DFT results

We ran r2SCAN on lanthanum palladium germanide (La2Pd2Ge) (space group Immm) and found that its real part ε1 of the complex permittivity for 633 nm light is 4.0 and its imaginary part of the relative permittivity at 633 nm is 19.
We ran r2SCAN on rhodium copper germanide (Rh4CuGe2) (space group R-3m) and found that its shortest Rh–Ge bond length is 2.46 Å and its shortest Rh–Cu bond length is 2.53 Å.
We ran r2SCAN on chromium rhodium boride (Cr2RhB2) (space group Immm) (remark: metallic, and in good metals electrons carry most of the heat) and found that its B/G is 1.74, its longitudinal wave velocity is 6.74 km s⁻¹, its transverse wave speed cT is 3.85 km s⁻¹, its average sound speed v_avg is 4.27 km s⁻¹, its Debye temperature is 583 K and its glass limit of κ_lat is 1.7 W m-1 K-1.
We ran r2SCAN on intermetallic Y3Au2Zn4 (space group C2/m) and found that its density of states at the Fermi energy including spin-orbit interaction is 0.63 per eV per atom.
When TaMnRuSn (space group F-43m) is calculated with r2SCAN, the shear modulus is 126 GPa, the modulus of elasticity in tension is 320 GPa, the Poisson's ratio is 0.27, the D_calc is 12.5 g/cm3, the bulk modulus (K) is 236 GPa and the elastic anisotropy index Aᵁ is 0.00.
When C16H14CoN2O5 (space group P-1) is calculated with r2SCAN+rVV10 shifted to the HSE06 gap, the refractive index in the long-wavelength limit is 1.78, the high-frequency dielectric constant is 3.19, the index of refraction at 589 nm is 1.84, the optical anisotropy Δn in the long-wavelength limit is 0.375, the Δn at 589 nm is 0.434 and the Abbe value is 18.
We ran r2SCAN on intermetallic Ni3PtAl4 (space group P4/mmm) (remark: metallic, and in good metals electrons carry most of the heat) and found that its Wiedemann–Franz estimate of κe at T = 300 K is 64 W m-1 K-1, its B/G is 2.81, its longitudinal wave velocity is 5.81 km s⁻¹, its transverse wave speed cT is 2.86 km s⁻¹, its average sound speed v_avg is 3.21 km s⁻¹, its Debye temperature is 412 K and its glass limit of κ_lat is 1.2 W m-1 K-1.
When CrMnNi2 (space group I4/mmm) is calculated with r2SCAN, the d(log moment)/d(log volume) is 0.94 and the bulk modulus (K) is 157 GPa.
When intermetallic Sc8CoPt2 (space group C2/m) is calculated with r2SCAN, the cell volume per atom is 20 Å^3/atom.
When intermetallic HfCo4Pd (space group F-43m) is calculated with r2SCAN, the plasma energy ħω_p is 3.74 eV, the vF,rms is 2.50 ×10⁵ m/s, the λ × ρ0 is 12.1 ×10⁻¹⁶ Ω m² and the current spin polarization is 52 %.
We ran r2SCAN+rVV10 on C20H26CoF8N4O10 (space group P-1) and found that its hydrostatic pressure coefficient of the energy gap is -32.7 meV/GPa, its calculated band gap volume deformation potential is 0.52 eV, its calculated volume deformation potential of the minimum direct band gap is 0.57 eV and its bulk modulus (K) is 15.8 GPa.
When intermetallic HfCoNi2 (space group P4/mmm) is calculated with r2SCAN, the 400–700 nm absorption cross section per volume of a sphere in water in the small-particle limit is 8.0 μm²/μm³ and the 700–1350 nm absorption cross section per volume of a sphere in water in the small-particle limit is 2.7 μm²/μm³.